Formula  Theory  Activation energy for O2 dissociation [eV]  Energy of dissociative adsorption of O2 [eV]  Electron work function prior to the arrival of O2 [eV]
O2 on Mo(110) precovered with 1/4 ML O  r2SCAN (free layers: 2, k points: 12, layers: 4)  0.00  -7.91  4.65